{"compound": "La2 O6 Sc1 Y1", "space_group": "Amm2, no. 38", "method": "DFT (PBEsol)", "remark": "doubtful", "directional harmonic mean hole mass ⟨1/m_h*⟩⁻¹ [mₑ]": 1.232}
{"compound": "Ba1 Ca1 O6 Ti2", "space_group": "P4/mmm, no. 123", "system": "strained +3.6% in shear between [110] and [001]", "method": "RPBE", "remark": "doubtful", "directional harmonic mean hole mass ⟨1/m_h*⟩⁻¹ [mₑ]": 1.206}
{"compound": "WMo3S8", "system": "sheet, +4.5% uniaxial strain along a shortest lattice vector, other dimensions held", "method": "r2SCAN meta-GGA", "directional harmonic mean hole mass ⟨1/m_h*⟩⁻¹ [mₑ]": 1.639, "total energy per atom referenced to zero strain [meV per atom]": 23.43, "2D uniaxial stress σ (positive in tension) [N/m]": 5.523}
{"compound": "huntite-type LaFe3B4O12", "system": "(0001) in-plane biaxial strain of +0.75%", "method": "r2SCAN meta-GGA", "remark": "not the ground state; doubtful", "directional harmonic mean hole mass ⟨1/m_h*⟩⁻¹ [mₑ]": 2.513}
{"compound": "HfPtS4", "space_group": "P2/m", "method": "rev-vdW-DF2", "directional harmonic mean hole mass ⟨1/m_h*⟩⁻¹ [mₑ]": 0.590}
{"compound": "theta-alumina", "system": "+4.5% strain along [010], no Poisson relaxation", "method": "DFT (PBEsol)", "directional harmonic mean hole mass ⟨1/m_h*⟩⁻¹ [mₑ]": 5.412}
{"compound": "Ga6 In2 S3 Se5", "space_group": "P3m1, no. 156", "method": "PBE+D3(BJ)", "directional harmonic mean hole mass ⟨1/m_h*⟩⁻¹ [mₑ]": 0.264}
{"compound": "Ge1 N8 Si5", "space_group": "Pm, no. 6", "system": "(001) in-plane biaxial strain of +3%", "method": "GFN1-xTB (tight binding)", "directional harmonic mean hole mass ⟨1/m_h*⟩⁻¹ [mₑ]": 1.802, "total energy per atom referenced to zero strain [meV per atom]": 20.09, "average in-plane normal stress (+ tensile, − compressive) [GPa]": 9.035}
{"compound": "cubic aluminum arsenide", "system": "uniaxial [111] strain of -1.5%", "method": "DFT (PBEsol)", "directional harmonic mean hole mass ⟨1/m_h*⟩⁻¹ [mₑ]": 0.236, "total energy per atom referenced to zero strain [meV per atom]": 2.052, "uniaxial normal stress (compression negative) [GPa]": -1.872}
{"compound": "InSc2AlN4", "space_group": "P3m1", "method": "DFT (PBE)", "directional harmonic mean hole mass ⟨1/m_h*⟩⁻¹ [mₑ]": 0.806, "G_Hill [GPa]": 55.71, "polycrystalline Young's modulus (Hill) [GPa]": 148.0, "single-crystal elastic constant C11 [GPa]": 226.1, "single-crystal elastic constant C12 [GPa]": 110.5}
{"compound": "C2 Li3 Na1 O6", "space_group": "C2/m, no. 12", "system": "at p = 12 GPa", "method": "DFT (PBE)", "directional harmonic mean hole mass ⟨1/m_h*⟩⁻¹ [mₑ]": 1.958}
{"compound": "Li2 Nb1 O6 Ta1", "space_group": "R-3, no. 148", "method": "DFT (PBE)", "directional harmonic mean hole mass ⟨1/m_h*⟩⁻¹ [mₑ]": 1.848}